Calculated properties

Ni5SiAs (space group P4/mmm, No. 123), +1% uniaxial deformation along [001], cell otherwise fixed | HSE03 | near-Fermi-level density of states (DOS, window half-width ≈ 0.2 eV): 0.432 states/eV per atom | strain energy: 0.884 meV atom⁻¹ | uniaxial normal stress (compression negative): 2.522 GPa
TiCu2Sb (space group P4/mmm, No. 123) | GGA-PBEsol | near-Fermi-level density of states (DOS, window half-width ≈ 0.2 eV): 0.442 states/eV per atom | mean magnitude of the group velocity on the Fermi surface: 4.628 10⁵ m/s | isotropic shear modulus μ (Hill approximation): 64.90 GPa | E_Hill: 167.7 GPa | c11: 215.9 GPa | c12: 113.1 GPa
TiTa2CN2 (space group P-3m1, No. 164) | OFR2 | near-Fermi-level density of states (DOS, window half-width ≈ 0.2 eV): 0.430 states/eV per atom
La2PdAl6 (space group P-3m1, No. 164) | GGA-PBEsol | near-Fermi-level density of states (DOS, window half-width ≈ 0.2 eV): 0.600 states/eV per atom | isotropic shear modulus μ (Hill approximation): 38.10 GPa | E_Hill: 98.58 GPa | c11: 126.4 GPa | c12: 45.89 GPa | c13: 64.58 GPa
Mg3Pt2ZnGa3 (space group P-62m, No. 189) | r2SCAN+SOC | near-Fermi-level density of states (DOS, window half-width ≈ 0.2 eV): 0.266 states/eV per atom
MgScIrNi (space group F-43m, No. 216), lattice fixed to that of MgScIrRh | WC | near-Fermi-level density of states (DOS, window half-width ≈ 0.2 eV): 0.394 states/eV per atom | mean magnitude of the group velocity on the Fermi surface: 4.151 10⁵ m/s | max. atomic spin moment m_s: 0.000 Bohr magnetons
WMoO4 (space group Cmmm), -2.25% uniaxial strain along [001] | GGA-PBEsol | near-Fermi-level density of states (DOS, window half-width ≈ 0.2 eV): 0.256 states/eV per atom | unscreened plasma energy averaged over polarisation directions: 4.061 eV | (ρλ)_avg over directions: 16.80 10⁻¹⁶ Ω m² | uniaxial normal stress (compression negative): -10.46 GPa
TiTa4 (space group R-3m) | PBEsol+SOC | near-Fermi-level density of states (DOS, window half-width ≈ 0.2 eV): 1.564 states/eV per atom
CrNi3Zn2 (space group P4/mmm, No. 123) | rev-vdW-DF2 | near-Fermi-level density of states (DOS, window half-width ≈ 0.2 eV): 0.701 states/eV per atom
MoN (space group P63/mmc, No. 194), (11-20) plane strained biaxially by +1.2% | r²SCAN | near-Fermi-level density of states (DOS, window half-width ≈ 0.2 eV): 0.363 states/eV per atom | strain energy: 6.920 meV atom⁻¹ | mean in-plane stress (negative in compression): 9.098 GPa
HfTiMnAu (space group P4mm, No. 99), lattice fixed to that of HfTiMnNi | r2SCAN+rVV10 | near-Fermi-level density of states (DOS, window half-width ≈ 0.2 eV): 0.695 states/eV per atom | mean magnitude of the group velocity on the Fermi surface: 3.777 10⁵ m/s
SrGa4 (space group I4/mmm) | GGA-PBEsol | near-Fermi-level density of states (DOS, window half-width ≈ 0.2 eV): 0.215 states/eV per atom
SrCa (space group R-3m, No. 166) | HSE | near-Fermi-level density of states (DOS, window half-width ≈ 0.2 eV): 1.175 states/eV per atom | mean magnitude of the group velocity on the Fermi surface: 4.153 10⁵ m/s
Ga4PBiSb2 (space group R3m, No. 160) | TASK | near-Fermi-level density of states (DOS, window half-width ≈ 0.2 eV): 0.037 states/eV per atom
ZrMoSe3Te (space group P3m1), +1.5% shear strain between [1-100] and [0001] | HSE | near-Fermi-level density of states (DOS, window half-width ≈ 0.2 eV): 0.234 states/eV per atom
LaRh2Pt3 (space group Cmmm, No. 65) | GGA-PBEsol | near-Fermi-level density of states (DOS, window half-width ≈ 0.2 eV): 0.712 states/eV per atom | isotropic shear modulus μ (Hill approximation): 89.04 GPa | E_Hill: 232.8 GPa | unscreened plasma energy averaged over polarisation directions: 4.798 eV | (ρλ)_avg over directions: 10.73 10⁻¹⁶ Ω m² | ν_VRH: 0.307
Mg6Au2Pd (space group P-3m1, No. 164) | r2SCAN+SOC | near-Fermi-level density of states (DOS, window half-width ≈ 0.2 eV): 0.288 states/eV per atom
Ti3MoRu2 (space group Cmmm, No. 65) | LDA | near-Fermi-level density of states (DOS, window half-width ≈ 0.2 eV): 0.767 states/eV per atom
TiAu2Al (space group P63/mmc, No. 194) | r2SCAN+SOC | near-Fermi-level density of states (DOS, window half-width ≈ 0.2 eV): 0.641 states/eV per atom
CsCo2P2 (space group I4/mmm, No. 139), uniaxial [001] strain of -1.6% | revTPSS | near-Fermi-level density of states (DOS, window half-width ≈ 0.2 eV): 0.501 states/eV per atom
VTaNbIr (space group F-43m, No. 216), lattice fixed to that of TiTaNbIr | r2SCAN+SOC | near-Fermi-level density of states (DOS, window half-width ≈ 0.2 eV): 0.464 states/eV per atom
Pd6Ge2Si (space group P-62m, No. 189) | HSE | near-Fermi-level density of states (DOS, window half-width ≈ 0.2 eV): 0.168 states/eV per atom
YTiNb2Ge2 (space group P4mm, No. 99) | r²SCAN | near-Fermi-level density of states (DOS, window half-width ≈ 0.2 eV): 0.773 states/eV per atom | unscreened plasma energy averaged over polarisation directions: 3.269 eV | basal-plane Drude plasma energy ħω_p: 3.441 eV | free-carrier plasma energy in the c direction: 2.892 eV | (ρλ)_avg over directions: 16.02 10⁻¹⁶ Ω m² | ρλ perpendicular to the c-axis: 14.53 10⁻¹⁶ Ω m²
Pt5Zn3 (space group R-3m, No. 166) | HSE | near-Fermi-level density of states (DOS, window half-width ≈ 0.2 eV): 0.357 states/eV per atom
NbTiZnIn (space group P4mm, No. 99), lattice fixed to that of HfTiZnIn | r²SCAN | near-Fermi-level density of states (DOS, window half-width ≈ 0.2 eV): 0.657 states/eV per atom | mean magnitude of the group velocity on the Fermi surface: 3.088 10⁵ m/s | unscreened plasma energy averaged over polarisation directions: 3.538 eV | basal-plane Drude plasma energy ħω_p: 4.175 eV | (ρλ)_avg over directions: 16.88 10⁻¹⁶ Ω m² | ρλ perpendicular to the c-axis: 12.37 10⁻¹⁶ Ω m²
CsCl-type LiPd (space group Pm-3m), +3% biaxial strain in the (111) plane, other dimensions held | HSE | near-Fermi-level density of states (DOS, window half-width ≈ 0.2 eV): 0.168 states/eV per atom | mean magnitude of the group velocity on the Fermi surface: 13.73 10⁵ m/s | strain energy: 11.58 meV atom⁻¹ | mean in-plane stress (negative in compression): 4.438 GPa
SrAg2In (space group F-43m, No. 216) | HISS | near-Fermi-level density of states (DOS, window half-width ≈ 0.2 eV): 0.527 states/eV per atom | c11: 40.63 GPa | c12: 41.45 GPa | c44: -18.68 GPa
CaNi4AsP2 (space group P4/mmm, No. 123) | LDA | near-Fermi-level density of states (DOS, window half-width ≈ 0.2 eV): 0.625 states/eV per atom
PtAu (space group Pm-3m, No. 221) | AM05 | near-Fermi-level density of states (DOS, window half-width ≈ 0.2 eV): 0.763 states/eV per atom | mean magnitude of the group velocity on the Fermi surface: 4.782 10⁵ m/s
ScZrRuAu (space group P4mm, No. 99), lattice fixed to that of ScZrRuRh | rev-vdW-DF2 | near-Fermi-level density of states (DOS, window half-width ≈ 0.2 eV): 0.663 states/eV per atom
Ta3TiC4 (space group Pmmm) | r²SCAN | near-Fermi-level density of states (DOS, window half-width ≈ 0.2 eV): 0.323 states/eV per atom
SrCu2Ge (space group R-3m, No. 166) | r²SCAN | near-Fermi-level density of states (DOS, window half-width ≈ 0.2 eV): 0.294 states/eV per atom | mean magnitude of the group velocity on the Fermi surface: 7.339 10⁵ m/s | unscreened plasma energy averaged over polarisation directions: 4.998 eV | basal-plane Drude plasma energy ħω_p: 5.655 eV | free-carrier plasma energy in the c direction: 3.315 eV | (ρλ)_avg over directions: 16.81 10⁻¹⁶ Ω m²